Calculations on RbMgSb [P4/nmm, no. 129] with HSE06 yield a calculated min. direct gap of 1.69 eV and a calculated band gap in the presence of spin-orbit coupling of 1.42 eV.